Calculations on tetragonal Ag$_{3}$Pt$_{4}$ (space group I4/mmm, #139) with HSE06 yield a computed bandgap energy of 0.00 eV. With HSE06, we obtain for rhombohedral BiNa$_{2}$AgBr$_{6}$ (space group R3, #146) a computed bandgap energy of 3.28 eV. Calculations on hexagonal V$_{3}$Ta$_{2}$C$_{2}$N$_{3}$ (space group P-6m2, #187) with HSE06 yield a computed bandgap energy of 0.00 eV. With HSE06, we obtain for InAlPSb (space group Pmm2) (on the lattice of InAlAsSb) a computed bandgap energy of 0.76 eV. Calculations on monoclinic Sb$_{2}$O$_{3}$ (space group P2$_{1}$/c, #14) with GW (G₀W₀@HSE06) yield a computed bandgap energy of 3.73 eV. When Sb2O3 (senarmontite, Fd-3m) is measured, the band gap is 4.2 eV. Calculations on PtAlO2 (space group R-3m) with HSE06 yield a computed bandgap energy of 0.00 eV. Calculations on orthorhombic Al$_{2}$Ga$_{2}$N$_{3}$As (space group Cmm2, #35) with r2SCAN0 (remark: doubtful) yield a computed bandgap energy of 1.12 eV. With DD-RSH-CAM, we obtain for NaAuF4 (space group I4/mcm) a computed bandgap energy of 8.40 eV. Calculations on monoclinic Ag$_{3}$CuNa$_{2}$Cl$_{6}$ (space group C2, #5) with B3PW91 yield a computed bandgap energy of 3.07 eV. With HISS, we obtain for TlIn2H3F6 (space group C2/m) a computed bandgap energy of 3.46 eV. Calculations on Ga4Al2N4SbP (space group Cm) (+1.5% biaxial strain in the (100) plane) with LDA yield a computed bandgap energy of 0.00 eV. Calculations on tetragonal MoWSi$_{4}$ (space group P4/nmm, #129) with r2SCAN-L yield a computed bandgap energy of 0.00 eV. Calculations on Ra2MgF6 (space group I4/mmm) (on the lattice of Ba2MgF6) with HSE06 yield a computed bandgap energy of 8.82 eV. With HSE06, we obtain for tetragonal GaAgBa (space group P4/nmm, #129) a computed bandgap energy of 0.00 eV. With HSE06, we obtain for monoclinic SnPbBa$_{2}$Se$_{3}$S (space group Pm, #6) a computed bandgap energy of 1.97 eV. Calculations on monoclinic Ag$_{2}$SiS$_{3}$ (space group Cc, #9) (-3% [010] uniaxial strain) with PBEsol yield a computed bandgap energy of 1.21 eV.